DFT results

ditantalum silicide (I4/mcm) | r2SCAN+rVV10 | field gradient Vzz at Ta: 10.69 10²¹ V/m² | asymmetry η of the gradient at Ta: 0.07 | frequency of ¹⁸¹Ta's highest NQR line: 175.46 MHz | quadrupole coupling of ¹⁸¹Ta: 819.26 MHz
TaNiPt2 (Pmmn), element: Ta | r2SCAN+rVV10 | field gradient Vzz at Ta: 10.54 10²¹ V/m² | asymmetry η of the gradient at Ta: 0.10 | quadrupole coupling of ¹⁸¹Ta: 808.04 MHz | frequency of ¹⁸¹Ta's highest NQR line: 172.97 MHz
Ta4PTe4 (Pbam) | r2SCAN+rVV10 | field gradient Vzz at Ta: 23.68 10²¹ V/m² | asymmetry η of the gradient at Ta: 0.19 | frequency of ¹⁸¹Ta's highest NQR line: 387.5 MHz | quadrupole coupling of ¹⁸¹Ta: 1815.2 MHz
D022 TaPt3 (I4/mmm), element: Ta | r2SCAN+rVV10 | field gradient Vzz at Ta: -3.76 10²¹ V/m² | asymmetry η of the gradient at Ta: 0.00 | quadrupole coupling of ¹⁸¹Ta: 288.37 MHz | frequency of ¹⁸¹Ta's highest NQR line: 61.79 MHz